Y8P4TeSe3 (space group #44) by SG4 -> calculated band gap 0.00 eV